Calculated properties

Calculations on a (100) thin film of Ni5Pd2Co2 (approximately 10 Å thick, indexed in the ordered unit cell, with Fe on the outermost Co sites) with HSE06 yield an E_vac − EF of 3.8 eV.

With PBEsol, we obtain for the (100) facet of orthorhombic RhSmO3 in Pnma (5.7 Å thick) an E_vac − EF of 4.3 eV.

With HSE06, we obtain for the (100) facet of orthorhombic W2B3 in Imm2 (6.1 Å thick) an E_vac − EF of 5.1 eV.

With LDA+SOC, we obtain for the (111) facet of cubic Ir3U in Pm-3m (4.6 Å thick) an E_vac − EF of 4.3 eV.